Computed values

[GW (G₀W₀@PBE)] KLi₂Sb, (010)-cut slab, about 14 Å thick (on the ordered crystal's own axes), with Na for the outermost Li: calculated direct band gap = 1.336 eV
[r2SCAN] Ge₂Si₃C₃ in Pm, Al substitutional on C (site 1 of 3), 1 in 12: substitution energy = 1.10 eV